Computed values

## Ni3Se4 [R-3m]
r²SCAN+rVV10 results
Ni 3d projected DOS at the Fermi level (states/eV per Ni atom): 0.37
Se 4p projected DOS at the Fermi level (states/eV per Se atom): 0.36

## SnTiZr3 [P21/c]
r²SCAN results
calculated E_gap: 0.00 eV